Computed values

GGA-PBE gives δ′-Ti2N in I41/amd (+1.5% biaxial strain in the (001) plane, other dimensions held) a mean distance to the nearest neighbour of 2.049 Å, a shortest distance from Ti to its first shell of neighbours of 2.049 Å and a longest distance from Ti to its first shell of neighbours of 2.112 Å.

GGA-PBEsol predicts that rhombohedral LaSc₂RuO₆ in No. 146 ([0001]–[11̄00] shear strain: +6.75%) has a mean distance to the nearest neighbour of 2.054 Å, a shortest distance from Ru to its first shell of neighbours of 2.007 Å and a longest distance from Ru to its first shell of neighbours of 2.219 Å.

GGA-PBE gives orthorhombic TiZr₃O₈ in No. 38 (at the lattice parameters of HfZr₃O₈) a mean distance to the nearest neighbour of 2.019 Å and a mean distance from the Ti site to its 4 nearest neighbours of 1.973 Å.

GGA-PBE predicts that an atomically thin sheet of FeSe (+3% in-plane biaxial strain) (remark: doubtful) has a mean distance to the nearest neighbour of 2.313 Å, a height between the outermost atoms of 2.654 Å, a shortest distance from Fe to its first shell of neighbours of 2.313 Å and a longest distance from Fe to its first shell of neighbours of 2.679 Å.

GGA-PBEsol gives a sheet of SnPtSe4 a mean distance to the nearest neighbour of 2.539 Å, a height between the outermost atoms of 3.001 Å, a lattice constant a of 3.757 Å, a lattice constant b of 6.491 Å and a mean distance from the Sn site to its 6 nearest neighbours of 2.698 Å.

GGA-PBE predicts that Fe2NiB3 in Cmcm (-4.5% biaxial strain in the (001) plane, other dimensions held) has a mean distance to the nearest neighbour of 1.903 Å, a shortest distance from B to its first shell of neighbours of 1.787 Å and a longest distance from B to its first shell of neighbours of 2.121 Å.

GGA-PBE predicts that orthorhombic Pb₂HfTiO₆ in No. 25 (uniaxial ε_[010] = +1.5%, ε⊥ = 0) has a mean distance to the nearest neighbour of 2.060 Å, a shortest distance from Ti to its first shell of neighbours of 1.760 Å and a longest distance from Ti to its first shell of neighbours of 2.060 Å.

r²SCAN predicts that cubic RhAl in No. 221 (at the lattice parameters of NiAl) has a mean distance to the nearest neighbour of 2.478 Å and a mean distance from the Rh site to its 8 nearest neighbours of 2.478 Å.

GGA-PBEsol gives hcp Pt in P63/mmc (+4.5% biaxial strain in the (0001) plane, other dimensions held) a mean distance to the nearest neighbour of 2.850 Å, a shortest distance from Pt to its first shell of neighbours of 2.850 Å and a longest distance from Pt to its first shell of neighbours of 2.866 Å.

PBE+D3(BJ) gives TiSn2S4Se2 in P-3m1 (+1.6% biaxial strain in the (0001) plane, other dimensions held) a mean distance to the nearest neighbour of 2.581 Å, a shortest distance from Sn to its first shell of neighbours of 2.595 Å and a longest distance from Sn to its first shell of neighbours of 2.691 Å.

PBE+D3(BJ) gives Al4SeS3 in P3m1 (on the lattice of Ga4SeS3) a mean distance to the nearest neighbour of 2.356 Å and a mean distance from the Al site to its 4 nearest neighbours of 2.407 Å.

GGA-PBEsol gives orthorhombic MnNi in No. 38 (uniaxial ε_[010] = +3%, ε⊥ = 0) a mean distance to the nearest neighbour of 2.476 Å, a shortest distance from Mn to its first shell of neighbours of 2.476 Å and a longest distance from Mn to its first shell of neighbours of 2.583 Å.

GGA-PBEsol predicts that an atomically thin sheet of SnSSe has a mean distance to the nearest neighbour of 2.614 Å, a height between the outermost atoms of 3.221 Å, a lattice constant a of 3.727 Å, a lattice constant b of 6.443 Å and a mean distance from the Sn site to its 6 nearest neighbours of 2.640 Å.

GGA-PBE predicts that monoclinic CoCrSi₂ in No. 4 ([001]–[010] shear strain: +4.5%) has a mean distance to the nearest neighbour of 2.307 Å, a shortest distance from Co to its first shell of neighbours of 2.249 Å and a longest distance from Co to its first shell of neighbours of 2.927 Å.

GGA-PBE gives tetragonal Sn₂AlTaO₆ in No. 123 (at the lattice parameters of Sn₂GaTaO₆) a mean distance to the nearest neighbour of 2.115 Å and a mean distance from the Al site to its 6 nearest neighbours of 1.990 Å.

GGA-PBEsol gives rhombohedral TiBiRu₂O₆ in No. 146 (ε_biax = +3% in the (112̄0) plane, all other strains zero) a mean distance to the nearest neighbour of 2.038 Å, a shortest distance from Bi to its first shell of neighbours of 2.243 Å and a longest distance from Bi to its first shell of neighbours of 2.299 Å.

GGA-PBE predicts that rhombohedral BaFe₂HfO₆ in No. 146 (ε_biax = +2% in the (101̄0) plane, all other strains zero) has a mean distance to the nearest neighbour of 2.024 Å, a shortest distance from O to its first shell of neighbours of 1.910 Å and a longest distance from O to its first shell of neighbours of 2.457 Å.

GGA-PBE gives TiGeO4 in P-4m2 (on the lattice of HfGeO4) a mean distance to the nearest neighbour of 1.904 Å and a mean distance from the Ti site to its 4 nearest neighbours of 1.899 Å.

DFT-LDA predicts that orthorhombic In₂Al₂N₃P in No. 25 (uniaxial ε_[100] = +3%, ε⊥ = 0) has a mean distance to the nearest neighbour of 2.058 Å, a shortest distance from N to its first shell of neighbours of 1.955 Å and a longest distance from N to its first shell of neighbours of 2.183 Å.

GGA-PBEsol gives Sc3Al2N5 in Immm (+4.5% shear strain between [100] and [001]) a mean distance to the nearest neighbour of 2.057 Å, a shortest distance from Sc to its first shell of neighbours of 2.136 Å and a longest distance from Sc to its first shell of neighbours of 2.246 Å.

GGA-PBE predicts that orthorhombic ZrTi₂VC₄ in No. 47 (ε_biax = -3.6% in the (001) plane, all other strains zero) has a mean distance to the nearest neighbour of 2.100 Å, a shortest distance from Ti to its first shell of neighbours of 2.117 Å and a longest distance from Ti to its first shell of neighbours of 2.193 Å.

PBE+D3(BJ) predicts that HfReS3Se in P3m1 (on the lattice of MoReS3Se) has a mean distance to the nearest neighbour of 2.453 Å and a mean distance from the Hf site to its 6 nearest neighbours of 2.548 Å.

GGA-PBE predicts that B11 TiCu (uniaxial ε_[001] = -3%, ε⊥ = 0) has a mean distance to the nearest neighbour of 2.588 Å, a shortest distance from Ti to its first shell of neighbours of 2.616 Å and a longest distance from Ti to its first shell of neighbours of 3.127 Å.

GGA-PBE predicts that orthorhombic Ga₄PAs₂Sb in No. 38 (at the lattice parameters of Al₄PAs₂Sb) has a mean distance to the nearest neighbour of 2.459 Å and a mean distance from the Ga site to its 4 nearest neighbours of 2.512 Å.

GGA-PBEsol gives Pb2GeSi in C222 (on the lattice of Sn2GeSi) a mean distance to the nearest neighbour of 2.780 Å and a mean distance from the Pb site to its 6 nearest neighbours of 2.868 Å.

GGA-PBEsol predicts that cubic AgCuPdSn in No. 216 (at the lattice parameters of AgCuNiSn) has a mean distance to the nearest neighbour of 2.680 Å and a mean distance from the Pd site to its 8 nearest neighbours of 2.680 Å.

GGA-PBE gives HfTiMo2CN3 in P3m1 (+3.6% uniaxial strain along [1-100], other dimensions held) a mean distance to the nearest neighbour of 2.206 Å, a shortest distance from Ti to its first shell of neighbours of 2.181 Å and a longest distance from Ti to its first shell of neighbours of 2.221 Å.

GGA-PBEsol gives an atomically thin sheet of WTe₂ (ε = +3% along the shortest lattice translation, zero transverse strain) a mean distance to the nearest neighbour of 2.710 Å, a height between the outermost atoms of 3.584 Å, a shortest distance from W to its first shell of neighbours of 2.710 Å and a longest distance from W to its first shell of neighbours of 2.727 Å.

GGA-PBE predicts that HfV5CN5 in P3m1 (on the lattice of HfMo5CN5) has a mean distance to the nearest neighbour of 2.163 Å and a mean distance from the V site to its 6 nearest neighbours of 2.171 Å.

DFT-LDA gives an atomically thin sheet of PdTaNbSe₆ a mean distance to the nearest neighbour of 2.497 Å, a height between the outermost atoms of 3.904 Å, a lattice constant a of 3.305 Å, a lattice constant b of 18.49 Å and a mean distance from the Se site to its 3 nearest neighbours of 2.562 Å.

r²SCAN gives orthorhombic Mg₂Zn₂STe₃ in No. 25 (at the lattice parameters of Mg₂Cd₂STe₃) a mean distance to the nearest neighbour of 2.627 Å and a mean distance from the Zn site to its 4 nearest neighbours of 2.694 Å.

GGA-PBEsol predicts that an atomically thin sheet of MgPbO₂ (+3% in-plane biaxial strain) has a mean distance to the nearest neighbour of 2.127 Å, a height between the outermost atoms of 1.446 Å, a shortest distance from O to its first shell of neighbours of 2.058 Å and a longest distance from O to its first shell of neighbours of 2.058 Å.